{"formula": "zb-AlN:Gd with Gd on 16.7% of cation sites", "case": "stress-free, one quasi-random Al40Gd8N48 cell", "xc": "PBEsol", "remark": "not checked against measurements", "E − E_wz [meV per formula unit]": 69.5}